tetragonal zinc silicate (I-42m, #121) was studied in PBEsol+D3(BJ), where its electron effective mass equals 0.35 m_e. tetragonal KCuGaBO₄ (I-4, #82) was studied in DFT-HSE06, where its electron effective mass equals 0.39 m_e. trigonal ScAg₂InO₄ (P-3m1, #164) was studied in DFT-PBEsol, where its electron effective mass equals 0.38 m_e. Within DFT-PBEsol, tetragonal RbLiWO₄ (I-4, #82) is found to have an electron effective mass of 0.69 m_e. monoclinic TlHfS₂Cl (P2₁/m, #11) was studied in DFT-r2SCAN (remark: doubtful), where its electron effective mass equals 0.86 m_e. tetragonal ordered InAs₀.₂₅P₀.₂₅Sb₀.₅ (I-4, #82) was studied in DFT-HSE06, where its electron effective mass equals 0.03 m_e. tetragonal ZnHfN₂ (I-42d, #122) was studied in MS0, where its electron effective mass equals 0.63 m_e. monoclinic PtS₆F₂ (C2/m, #12) was studied in HLE16, where its electron effective mass equals 1.27 m_e. Within DFT-r2SCAN, tetragonal zinc indium selenide (P-42m, #111) is found to have an electron effective mass of 0.15 m_e. Cu2HgSiSeS3 (Cm) was studied in DFT-PBEsol, where its electron effective mass equals 0.10 m_e. Within DFT-PBEsol, La2HfZrO7 (Cm) is found to have an electron effective mass of 0.53 m_e. Within MVS, LuSc3S4F4 (I4mm) is found to have an electron effective mass of 0.49 m_e. Within SG4, rhombohedral strontium hexafluoroplumbate (R-3, #148) is found to have an electron effective mass of 1.05 m_e. Within DFT-PBEsol, triclinic ScZn₂SbS₅O (P1, #1) is found to have an electron effective mass of 0.90 m_e. rhombohedral CdGaAsS (R3m, #160) was studied in DFT-r2SCAN, where its electron effective mass equals 0.07 m_e. tetragonal Ca₄PTe₂Cl (I4/mmm, #139) was studied in DFT-r2SCAN (remark: doubtful), where its electron effective mass equals 0.38 m_e. Within AK13, monoclinic AgAu₂TeSe₃Cl (Cm, #8) (remark: doubtful) is found to have an electron effective mass of 0.57 m_e. orthorhombic Lu₂S₂Te (Immm, #71) was studied in PBEsol+D3(BJ), where its electron effective mass equals 0.31 m_e. Within DFT-PBEsol, rhombohedral Na₂BaSnCl₆ (R3, #146) is found to have an electron effective mass of 1.32 m_e. Within mTASK, Ga2Al3P2Bi3 (R3m) is found to have an electron effective mass of 0.04 m_e. Within HISS, rhombohedral ordered In₀.₈Al₀.₂P (R3m, #160) is found to have an electron effective mass of 0.13 m_e. rhombohedral ordered Mg₀.₅Zn₀.₅Al₂O₄ (R3m, #160) was studied in DFT-PBEsol, where its electron effective mass equals 0.36 m_e. Within rVV10, Mg2HgI4 (R-3m) is found to have an electron effective mass of 0.43 m_e. Within DFT-HSE06, tetragonal ordered InP₀.₄As₀.₆ (I-4m2, #119) is found to have an electron effective mass of 0.04 m_e.